Simulation summary

Ti3Co7 (C2/m) by MACE-MPA-0 (machine-learned potential) → enthalpy of formation -0.27 eV/atom
NiNbNO (P4/nmm) by RPA@r2SCAN → enthalpy of formation -0.76 eV/atom
Cr2Fe5Ni (I4/mmm) by DFT-r2SCAN (remark: doubtful) → enthalpy of formation 0.10 eV/atom
TaCsBr6 (R-3) by MS-PBEl → enthalpy of formation -1.21 eV/atom
CaGeH6 (R-3) by RPA@r2SCAN (remark: doubtful: it includes the strain energy of another functional's geometry) → enthalpy of formation 0.07 eV/atom
CuLaSTe (R-3m) by DFT-HSE06 (remark: doubtful: it includes the strain energy of another functional's geometry) → enthalpy of formation -1.45 eV/atom
Nb3Pt2 (I4/mmm) by DFT-HSE06 (remark: doubtful: it includes the strain energy of another functional's geometry) → enthalpy of formation -0.54 eV/atom
Fe2Co4Pd (R3m) by TM (remark: doubtful: it includes the strain energy of another functional's geometry) → enthalpy of formation 0.10 eV/atom
NaYBaSe3 (Cmcm) by MACE-MPA-0 (machine-learned potential) → enthalpy of formation -1.69 eV/atom
CuPd2La2 (C2/m) by DFT-r2SCAN → enthalpy of formation -0.66 eV/atom
Na2TaVS4 (P-62m) by DFT-r2SCAN → enthalpy of formation -1.31 eV/atom
Pt3MoTe8 (C2/m) by BEEF-vdW (remark: doubtful: it includes the strain energy of another functional's geometry) → enthalpy of formation -0.21 eV/atom
Y2Pt3PdSn2 (P3m1) by DFT-PBEsol → enthalpy of formation -1.01 eV/atom
Ta2O5 (Cmmm) by SevenNet-l3i5 (machine-learned potential) → enthalpy of formation -2.84 eV/atom; vs observed: Ta2O5 (phase not stated): formation enthalpy -486 kcal/mol (298 K)
Pb3SrTa2S9 (P-3m1) by DFT-PBEsol → enthalpy of formation -0.75 eV/atom
Ba2BO3Br (P321) by LAK → enthalpy of formation -2.91 eV/atom
Hf9Mg2CaN3 (P-3m1) by DFT-PBEsol → enthalpy of formation -0.63 eV/atom
NbWTi4Si2C8 (Pm) by mBEEF (remark: doubtful: it includes the strain energy of another functional's geometry) → enthalpy of formation -0.07 eV/atom
Zr3Pt2Se10 (C2/m) by PET-OMat-S (machine-learned potential) (remark: doubtful: it includes the strain energy of another functional's geometry) → enthalpy of formation -0.94 eV/atom
AlNb3N (Cmcm) by optB88-vdW (remark: doubtful: it includes the strain energy of another functional's geometry) → enthalpy of formation -0.73 eV/atom
Ta2NiSe6 (C2/m) by DFT-PBEsol (remark: doubtful: it includes the strain energy of another functional's geometry) → enthalpy of formation -0.64 eV/atom
IrFe6V (P4/mmm) by SevenNet-0 (machine-learned potential) → enthalpy of formation -0.15 eV/atom
Cu3ScO6 (Cmmm) by SevenNet-0 (machine-learned potential) → enthalpy of formation -1.21 eV/atom
PtRh4Ti5 (P4/mmm) by DFT-PBEsol → enthalpy of formation -0.77 eV/atom